Calculated properties

compound; symmetry; system; theory; remark; result
Mg7SiN6; No. 72; -; DFT-PBE; -; volume 11.6 Å^3/atom
CoNiAl2; No. 123; (1 1 0)-oriented surface, film 6.1 angstroms in thickness; DFT-PBEsol; doubtful: it includes the strain energy of another functional's geometry; surface formation energy 2.05 J m-2
Co3ZnF8; P2/m; -; LDA+U; -; largest local magnetic moment (spin contribution) 2.725 μ_B
Fe2CoNiB2; No. 42; -; PET-OMat-S (machine-learned potential); without LO-TO splitting; top zone-centre optical mode 528 cm-1
CsGaRe2O6; No. 123; antimony on the rhenium site, substituted fraction x = 1/6; DFT-PBEsol; doubtful; energy of substitution 0.10 eV
NaBiSSe; No. 160; (11-20)-oriented surface, film 6.1 angstroms in thickness; DFT-PBEsol; -; electron affinity (EA) 3.96 eV
IrCuAl4; No. 97; neutral vacancy on the copper sublattice, 24-atom supercell, elemental reference states; DFT-r2SCAN; -; E_form 1.07 eV
In8P3As2Sb3; No. 6; -; DFT-r2SCAN; -; "unit cell dimension a 7.597 Å; cell length b 8.761 Å; unit-cell parameter c 7.605 Å; ∠(a, c) of the conventional cell 109.4 deg"
TaGeC2; No. 186; (10-10)-oriented surface, film 14.1 angstroms in thickness; DFT-PBE; -; vacuum work function 4.50 eV
ZrTi4N5; Immm; (001) surface, 7.6 Å film; optB88-vdW; -; vacuum work function 2.93 eV
SnMgTiTe4; -; neutral tin on the magnesium site in a sheet, 28-atom supercell, elemental reference states; SevenNet-0 (machine-learned potential); -; E_form 0.46 eV
B20 manganese monogermanide; -; (0 0 1)-oriented surface, film 4.7 angstroms in thickness; rSCAN; -; net magnetization 1.45 Bohr magnetons per atom
ordered Al1.5Ga0.5O3; No. 8; -; AM05; -; enthalpy of mixing ΔH_mix from the C2/m end members Ga2O3 and Al2O3 19.64 meV atom⁻¹
gamma-gallium selenide; -; freestanding sheet, layer count 4; PBE+D3(BJ); -; "⟨dNN⟩ 2.467 Å; thickness between the outermost atoms 28.65 Å; mean interlayer d-spacing 7.940 Å"
TiVCo2Si2; No. 31; neutral silicon on the cobalt site (site 2 of 2), 24-atom supercell, elemental reference states; MACE-MPA-0 (machine-learned potential); -; E_form 0.94 eV
SiGeN2O; No. 9; -; DFT-PBEsol; -; "calculated density 3.729 g/cm³; ⟨dNN⟩ 1.699 Å; unit cell dimension a 9.148 Å; cell length b 5.646 Å; unit-cell parameter c 4.991 Å; ∠(a, c) of the conventional cell 90.69 deg"